Compound & Symmetry & System & Theory & Density of states within about 0.4 eV of the Fermi level [states/eV per atom] \\
\hline
TiSi2TaC4 & P3m1 & Pb substituting for Ti, 1 in 4 & DFT-PBEsol & 0.229 \\